Compound	Case	Method	Remark	Initial-state In 1s core-level binding energy shift relative to the In average in the defect-free film [eV]	Change in the atom's initial-state In 1s binding energy on introducing the defect [eV]
a-InGaZnO₄ (cooling rate 270 K/ps)	In atom (bonded to 5 O; 3.36 Å from the defect) at an O vacancy (charge +2; the missing O was bonded to 3 In and 1 Ga; nearest metals In at 2.2 Å, In at 2.3 Å, Ga at 2.3 Å, In at 2.7 Å and In at 3.4 Å)	r2SCAN	not checked against measurements; a learned potential made the glass; the structure isn't a minimum in HSE06; without the cell's charged background, about 0.2 eV higher per unit of positive charge; with the core hole its sign may differ	0.80	0.19